Task: estimate the HSE06 result for monoclinic K₂Li₄Ac₂BiSb₃ [Cm].
Answer: mean distance from the K site to its 12 nearest neighbours 3.681 Å

Task: estimate the PBEsol result for K2Al2Se3S [Pm].
Answer: mean distance from the K site to its 12 nearest neighbours 3.719 Å